DFT results

formula & system & theory & result \\
\hline
gas-phase formation of Al(C2H5)2(CH3) and Zn(C2H5)(CH3) from Al(C2H5)(CH3)2 and Zn(C2H5)2 via ligand exchange & - & ωB97X-D3(BJ) & length of the newly formed Al–C bond in the first product 1.96 Å; Al–C Mayer bond order in the first product (new bond) 1.02; Hirshfeld partial charge on the Al atom of the first product 0.58 e; length of the newly formed Zn–C bond in the second product 1.94 Å; MBO of the newly formed Zn–C bond in product 2 1.01; Hirshfeld atomic charge of Zn in the second reaction product 0.48 e \\
transition state of the gas-phase ligand exchange Ru(EtCp)(dmpd) + AlCl3 → Ru(dmpd)Cl + Al(EtCp)Cl2 & singlet path, step 1 of 2; dmpd: 2,4-dimethylpentadienyl & ωB97X-D3(BJ) & distance between the Al and C atoms that become bonded in the reaction 2.02 Å; Al–C Mayer BO (bond made in the reaction) 0.78 \\
transition state of the gas-phase ligand exchange Rh(EtCp)(CO)2 + AlH3 → RhH(CO)2 + AlH2(EtCp) & step 1 of the 2-step path with 2S+1 = 1 & ωB97X-D3(BJ) & distance between the Al and C atoms that become bonded in the reaction 2.30 Å; Al–C Mayer BO (bond made in the reaction) 0.43 \\